[r²SCAN+U] NaV2Br6 (space group Fdd2): mean atomic volume = 28.6 Å³/atom
[DFT (PBE)] Pd₇Ga₃ (space group C2/m): mean atomic volume = 15.1 Å³/atom
[r2SCAN meta-GGA] Sr₆Au₂Pb (space group Immm): mean atomic volume = 37.0 Å³/atom
[r2SCAN meta-GGA] HfMnB₄ (space group Pbam): mean atomic volume = 8.8 Å³/atom
[r2SCAN meta-GGA] KCdP (space group P-6m2): mean atomic volume = 28.2 Å³/atom
[r²SCAN+U] Sr4MnO5 (space group P-1): mean atomic volume = 17.1 Å³/atom
[r2SCAN meta-GGA] NaTlF2 (space group P4/mmm): mean atomic volume = 17.9 Å³/atom
[r²SCAN+rVV10] Cs₃Zr₂Cl₉ (space group R-3c): mean atomic volume = 29.6 Å³/atom